First-principles data

* BaWO4 (C2/c, monoclinic), Co_{W} center, 1 in 4: r2SCAN+rVV10 total spin moment per cell 3 μB, maximum spin magnetic moment on a single atom 1.663 μB
* MgPtAgGa (F-43m, cubic), (110) face, 8.9 Å film: r2SCAN+SOC DOS within ~0.2 eV of EF 0.345 states/eV per atom
* AuCu8 (I4/mmm, tetragonal), (101) face, 9.9 Å film: MS-B86bl (remark: doubtful: it includes the strain energy of another functional's geometry) specific surface energy 1.57 J/m²
* CaY2As2 (P4/mbm), (100) surface, 3.9 Å film: sX-LDA (remark: doubtful: this k-mesh is coarse for a metal) E_vac − EF 3.39 eV
* La2BiSbO8 (I-4, tetragonal): SevenNet-0 (machine-learned potential) (remark: doubtful: the cell and its end members may not have kept one structure) excess enthalpy over a mechanical mixture of I41/a LaBiO4 and I41/a LaSbO4 12.10 meV atom⁻¹
* PbSi5Ge6 (P3m1), neutral Pb-on-Si antisite (site 4 of 5), 36-atom cell, from the pure elements: MACE-MPA-0 (machine-learned potential) (remark: doubtful: the cell's symmetry or starting geometry may have kept it from a lower structure) energy of formation 0.90 eV
* IrSiTe (P21/c, monoclinic): DFT-PBEsol atomic volume 19.2 Å³/atom
* GdBiO4 (P21/c), (001) surface, 3.9 Å film: DFT-HSE06 magnetic moment per atom 1.17 μB/atom